Simulation summary

crystal	system	method	remark	C_Q(¹⁷O) [MHz]
amorphous multicomponent oxide with In, Ga and Zn cations in a mole ratio of 5:1:6	O atom (bonded to 2 In, 1 Ga and 1 Zn at 1.86 to 2.35 Å), defect-free, melt-quenched sample 5	r2SCAN with semicore states	such values missed their lab check; a learned potential made the glass	2.73